Within r²SCAN, karelianite (V<sub>2</sub>O<sub>3</sub>) (at a pressure of 6 GPa) is found to have a DOS within ~0.2 eV of E<sub>F</sub> of 0.534 states/eV per atom, a spin polarization near the Fermi level of 100 % and a maximum spin magnetic moment on a single atom of 1.899 μB. Experimentally, V2O3 (R-3c) at ambient pressure has an ordered moment of 1.2 μB (for V).
AgSbTe<sub>2</sub> (Cmmm) was studied in GGA-PBEsol, where its DOS within ~0.2 eV of E<sub>F</sub> equals 0.410 states/eV per atom and its ⟨v<sub>F</sub>⟩ equals 8.018 10⁵ m/s.